Computed values

| Formula | Space group | Case | Theory | Remark | Result |
|---|---|---|---|---|---|
| 4H-SiC | P63mc | C on Si's site next to Ga on Si's site, 4H polytype, charge 0, spin 1/2, on the hexagonal site of Si and the quasi-cubic site of Si, about Cs symmetry, nucleus: C with 1 C at 1.68 Å and 3 Si at 1.93 Å, 2.59 Å from the atom with the most spin | DD-PBE0 on HSE06 geometries | - | ¹³C isotropic hyperfine parameter a_iso 20.4 MHz; dipolar part of the ¹³C hyperfine interaction, (A∥ − A_iso)/2 5.11 MHz; atomic spin population (Voronoi partitioning) 0.045 electrons |
| an adatom of Si on free-standing monolayer InSe | - | - | r²SCAN+rVV10 | the same atoms are lower as another defect; such values missed their lab check | transition level ε(+/0) measured from the VBM 1.14 eV; transition level ε(+/0) measured down from the CBM 0.93 eV; ε(+1/0) − E_vac -5.12 eV; transition level ε(0/-) measured from the VBM 1.78 eV; transition level ε(0/-) measured down from the CBM 0.29 eV; ε(0/-1) − E_vac -4.49 eV |
| amorphous In-Ga oxide (In:Ga = 1:1) | - | 108 O atoms, defect-free, quenched sample 7 | LAK on r²SCAN geometries | such values missed their lab check; a learned potential made the glass | mean absolute C_Q(¹⁷O) (all sites) 4.07 MHz; ¹⁷O QCC C_Q (mean magnitude over the 79 oxygen atoms coordinated to 3 metal centers) 4.63 MHz; ¹⁷O QCC C_Q (mean magnitude over the 29 oxygen atoms coordinated to 4 metal centers) 2.56 MHz |
| the aqueous equilibrium [TeO2(OH)]⁻ ⇌ [TeO3]²⁻ + H⁺ | - | - | DLPNO-CCSD(T)/CBS//B3LYP-D4 plus ωB97M-V/SMD solvation with no outer waters and a literature proton hydration energy | the same calculation in ωB97M-V/SMD missed its lab check; the method's mean absolute error on like measurements is 4.4 log units | pKa (25 °C) 17.9 |
| gas-phase ligand-exchange reaction VOCl3 + SiH(CH3)3 → VH(O)Cl2 + SiCl(CH3)3 | - | - | transition-state theory with Eckart tunneling on r²SCAN-D4//ωB97X-D3(BJ) | not checked against measurements | log₁₀[k_∞(100 °C)/(cm³ molec⁻¹ s⁻¹)] -25.3; log₁₀[k_∞(200 °C)/(cm³ molec⁻¹ s⁻¹)] -23.1; log₁₀[k_∞(300 °C)/(cm³ molec⁻¹ s⁻¹)] -21.7; log₁₀[k_∞(400 °C)/(cm³ molec⁻¹ s⁻¹)] -20.6 |
| amorphous In-Ga-Zn oxide (In:Ga:Zn = 5:1:3) | - | O atom (of a hydroxyl; neighbours In at 2.18 Å (which has 5 O), In at 2.20 Å (6 O), Zn at 2.38 Å (5 O); H at 0.998 Å; 1.0 Å from the defect) at interstitial H (charge +1; as a hydroxyl; nearest metals Zn at 2.4 Å, Ga at 2.4 Å, In at 2.4 Å, In at 2.5 Å and Zn at 2.6 Å), 1 eV broadening, energy scale calibrated to ZnO's measured peak | LAK with a full core hole on r²SCAN geometries | such values missed their lab check; a learned potential made the glass | X-ray absorption onset E_onset at the O K edge (0.25 Mb criterion) 533.22 eV; O K-edge XAS centroid (528–548 eV) 539.19 eV; energy of the absorption maximum in the single-peaked O K-edge spectrum 538.6 eV |
| bare, unpassivated (-111) surface of the monoclinic polymorph of HfO2 | - | surface Hf atom (bonded to 6 O, and to C of the adsorbate; 0.9 Å below the adsorbate-free surface's top heavy atom; one of 2 alike) beside the adsorbed product of the step CCTBA → CO* + C11H10Co2O5* (CCTBA dissociates at its Co-C bond), surface coverage 0.76 nm⁻² | r²SCAN ΔSCF on r²SCAN+rVV10 geometries | its lab check passed, but had no case like this; the product may have lower forms; less sure, as electrons probably drifted into a level that the hole pulls down; less sure for a transition metal in a compound | XPS chemical shift of Hf 4f7/2 from the substrate component -0.14 eV; relaxation contribution to the Hf 4f7/2 chemical shift with respect to the substrate peak -0.07 eV |
| α-cristobalite SiO2(101) with 4.9 single silanols per nm² | - | reaction O-Y(MeCp)2* + O3 → O-Y(MeCp)(MeCpO3)* (oxidant's insertion; following O-H* + Y(MeCp)3 → O-Y(MeCp)2* + MeCpH; the grafted Y is bonded to one O and one OH of the surface), 1.63 nm² cell | r²SCAN+rVV10 | not checked against measurements; an electron probably moves on adsorption; its electronic state is in doubt; one determinant describes ozone poorly; the surface has already gained unpaired spins | activation barrier relative to the adsorbed state 0.22 eV |